Calculated properties

Formula; Symmetry; System; Theory; Result
barium scandium tantalum oxide (Ba2ScTaO6); P4/mmm; ε_[001] = -0.5%, uniaxial; GGA-PBEsol; lowest optical phonon at the zone centre (negative if imaginary) -59.87 cm⁻¹
PbSe2; Pbcn; -; PBE0; median energy of the optical transitions 4.439 eV